DFT results

Crystal & Space group & System & Functional & Remark & Equilibrium activation enthalpy of vacancy-assisted diffusion, with its most stable site as the zero of energy [eV] \\
\hline
osmium (Os) & P63/mmc, no. 194 & Ti dissolved & PBEsol on r²SCAN geometries & the same calculation in r2SCAN missed its lab check on differences between solutes & 6.63 \\